First-principles data

crystal, space group, system, functional, remark, ΔEf [eV]
LaRh2P2, P3221, "neutral point defect P_i, 30-site supercell, all Δμ = 0 relative to the elemental phases", HSE06 hybrid DFT, doubtful: it includes the strain energy of another functional's geometry, 1.30